r2SCAN+rVV10 gives orthorhombic Sr₂PdO₃(001) deposited on cubic Rb₂O(111) a work of separation of 0.478 J/m², a shortest distance across of 2.69 Å and an interface dipole of 1.12 eV. r2SCAN+rVV10 predicts that monoclinic Y₂GeO₅(20-1) deposited on orthorhombic P(010) has a work of separation of 0.288 J/m², a shortest distance across of 1.71 Å and an interface dipole of -1.38 eV. r2SCAN+rVV10 predicts that orthorhombic Ca₃GeO(121) deposited on cubic Mg₂Sn(110) has a work of separation of 1.17 J/m², a shortest distance across of 2.76 Å and an interface dipole of -1.57 eV. r2SCAN+rVV10 with HSE06 band edges predicts that orthorhombic FeAs₂(001) on cubic HfO₂(111) has a valence offset (film less substrate) of 2.73 eV and a conduction offset (film less substrate) of -1.38 eV. r2SCAN+rVV10 with HSE06 band edges gives the cubic Ni(111)/orthorhombic ThS₂(001) interface (remark: this method failed a lab check: a barrier's change between two metals on one substrate) an electron barrier of 0.241 eV and a hole barrier of 1.41 eV. r2SCAN+rVV10 predicts that cubic NbO(100) deposited on cubic Cu(100), lattice match 4 has a work of separation of 3.01 J/m², a shortest distance across of 2.52 Å and a contact potential of -1.58 eV. r2SCAN predicts that Cd₃Te₂S (space group P3m1, No. 156) has a density of 5.44 g/cm³, an energy above competing phases of 46 meV/atom and a cohesive energy of 2.39 eV/atom. r2SCAN+rVV10 predicts that cubic LaMg(111) deposited on trigonal Sb₂Te(0001) has a work of separation of 2.71 J/m², a shortest distance across of 2.75 Å and a contact potential of -1.85 eV. r2SCAN+rVV10 predicts that cubic SrTe(100) deposited on cubic NaI(100) has a work of separation of 0.565 J/m², a shortest distance across of 3.19 Å and an interface dipole of 0.148 eV. r2SCAN+rVV10 with HSE06 band edges predicts that Cmc21 Al4CO4(010) on I-42m Cu2CdGeSe4(001) has a valence offset (film less substrate) of -3.43 eV and a conduction offset (film less substrate) of 0.951 eV. r2SCAN+rVV10 predicts that P63/mmc La(0001) on C2/c Lu2SiO5(10-1) (remark: this method failed a lab check: work of separation) has a work of separation of 1.22 J/m². r2SCAN+rVV10 with HSE06 band edges gives the rhombohedral Y₂C(0001)/cubic PbF₂(111) interface (remark: this method failed a lab check: a barrier's change between two metals on one substrate) an electron barrier of 1.27 eV and a hole barrier of 4.16 eV. r2SCAN+rVV10 predicts that Fm-3m Ag(100) on P4/nmm AgLaOS(102) has a shortest distance across of 2.28 Å and an interface dipole of 0.304 eV. r2SCAN+rVV10 with HSE06 band edges predicts that the tetragonal YSi₂(103)/GaSe(0001) [P6₃/mmc] interface (remark: this method failed a lab check: a barrier's change between two metals on one substrate) has an electron barrier of 0.383 eV and a hole barrier of 1.41 eV. r2SCAN+rVV10 gives hexagonal Ti₅Si₃(0001) deposited on orthorhombic Cu₃PSe₄(010) (remark: this method failed a lab check: work of separation) a work of separation of 3.09 J/m². r2SCAN+rVV10 predicts that tetragonal NiSi₃P₄(100) deposited on HfO₂(010) [Pbca], lattice match 3 has a work of separation of 1.59 J/m² and a shortest distance across of 1.68 Å.